Formula	Symmetry	Method	Heat of formation [eV per atom]	experiment
triclinic La8FeGa3V4O24	P-1	HSE06	-3.0	-
orthorhombic Cs2AcF5	Cmcm	PBE0	-3.5	-
tetragonal Ni21Cd2In4SbN7	P4/mmm	r2SCAN	-0.1	-
Zr4BN	Cmmm	r2SCAN	-0.9	-
monoclinic CaSb2O4	P21/m	r2SCAN	-2.0	-
orthorhombic Rh2GaAs	Pmn21	r2SCAN+rVV10	-0.6	-
rhombohedral NaLa6O9	R-3m	r2SCAN	-3.4	-
orthorhombic Sc8Zr4ReCo2InSi2	Immm	r2SCAN	-0.4	-
hexagonal CaO	P63/mmc	r2SCAN	-3.1	CaO (cubic, Fm-3m): formation enthalpy = -635.5 kJ/mol (293 K)
orthorhombic Sr4Bi2Se	Pbam	r2SCAN	-1.4	-
trigonal Tl2Sc6Sb3Te6	P-31m	PBEsol	-1.0	-
TiN	-	r2SCAN	-1.9	formation enthalpy = -338 kJ/mol (fcc)
trigonal Mn2TiN3	P-3m1	r2SCAN	-1.0	-
orthorhombic RbBa2Sr2Ca2H5S4	Ccce	r2SCAN	-1.5	-
CsSe4S5	P1	r2SCAN+rVV10	-0.2	-
NaIrTl2H6	Fm-3m	r2SCAN	-0.1	-
trigonal CsRb2NaW2S8	P-3m1	HSE06+D3	-1.0	-
trigonal Hf2Sn2N	P-3m1	r2SCAN	-0.8	-
face-centered cubic Cd	-	r2SCAN	0.0	Cd (α): formation enthalpy = -0.14 kcal/mol, or -0.00607 eV/atom (298 K, relative to γ-Cd)
MgO	-	r2SCAN+rVV10	-3.1	formation enthalpy = -3.1181 eV/atom (298.15 K, coarse-grained)
GdYBi22As8Te24	P1	r2SCAN+rVV10	-0.2	-
monoclinic Ba2Sr3Ca(BO3)4	P2/m	HSE06	-2.9	-
trigonal Ta2CSeS	P3m1	r2SCAN+rVV10	-1.0	-
cubic Sb4SiS8	F-43m	r2SCAN	-0.4	-